Task: estimate the r2SCAN+U result for AgBiCoF6 (space group #163).
Answer: net moment 0.0 μB/atom

Task: estimate the DFT (r2SCAN) result for Rb2ReF7 (space group #15).
Answer: net moment 0.0 μB/atom

Q: What does r2SCAN+U give for GaVF3 (space group #221)?
A: The net moment is 0.0 μB/atom.

Q: What does DFT (r2SCAN) give for Sc2Co3Rh (space group #194)?
A: The net moment is 0.0 μB/atom.

Q: What does DFT (r2SCAN) give for NaPuMoO4(SO4) (space group #82)?
A: The net moment is 0.4 μB/atom.

Task: estimate the DFT (r2SCAN) result for ScTi2Al2 (space group #127).
Answer: net moment 0.0 μB/atom

Q: What does r2SCAN+U+rVV10 give for CuSb2F8 (space group #12)?
A: The net moment is 0.0 μB/atom.

Task: estimate the DFT (r2SCAN) result for K2MnRh2S6 (space group #12).
Answer: net moment 0.0 μB/atom

Q: What does DFT (r2SCAN) give for ZrFeNi4 (space group F-43m)?
A: The net moment is 0.7 μB/atom.

Task: estimate the r2SCAN+U+rVV10 result for Tl2NiBr6 (space group #225).
Answer: net moment 0.0 μB/atom

Q: What does r2SCAN+U give for Sr6Ca2Mn5Fe3O24 (space group P2)?
A: The net moment is 0.4 μB/atom.

Task: estimate the r2SCAN+U result for Mn4CrO8 (space group C2/m).
Answer: net moment 0.0 μB/atom

Task: estimate the DFT (r2SCAN) result for Ba2SrRhO6 (space group #225).
Answer: net moment 0.0 μB/atom

Q: What does DFT (r2SCAN) give for La2AgSn (space group #225)?
A: The net moment is 0.2 μB/atom.

Q: What does r2SCAN+U give for MgMn2AsO4 (space group #15)?
A: The net moment is 0.0 μB/atom.

Q: What does DFT (r2SCAN) give for NiTi2Te4 (space group #12)?
A: The net moment is 0.0 μB/atom.

Task: estimate the DFT (r2SCAN) result for Ca9Fe2N8 (space group #12).
Answer: net moment 0.0 μB/atom

Q: What does r2SCAN+rVV10 give for Cs2HgNpCl6 (space group #59)?
A: The net moment is 0.3 μB/atom.

Task: estimate the DFT (r2SCAN) result for Sc13Ni6In (space group R-3m).
Answer: net moment 0.0 μB/atom

Task: estimate the DFT (r2SCAN) result for FeNiIr2 (space group #123).
Answer: net moment 0.0 μB/atom

Q: What does DFT (r2SCAN) give for RbCuZnF6 (space group Imma)?
A: The net moment is 0.0 μB/atom.

Task: estimate the r2SCAN+rVV10 result for Sr8InBi5 (space group #82).
Answer: net moment 0.1 μB/atom

Task: estimate the r2SCAN+rVV10 result for TlAmBr3 (space group Cmcm).
Answer: net moment 1.4 μB/atom

Task: estimate the DFT (r2SCAN) result for chromium tetraphosphide (CrP4) (space group #9).
Answer: net moment 0.0 μB/atom